r2SCAN run on Ca2IrH5 in P4/nmm finished: H Bader charge = -0.44 e
r2SCAN run on Rb3MnH5 in I4/mcm finished: H Bader charge = -0.67 e
r2SCAN run on RuZn2H6 in Fm-3m finished: H Bader charge = -0.32 e